[HSE06] Cu2CoIrS4 (Pm) (remark: doubtful: it includes the strain energy of another functional's geometry): excess enthalpy over a mechanical mixture of P21/m CuIrS2 and P21/m CuCoS2 = 12.97 meV atom⁻¹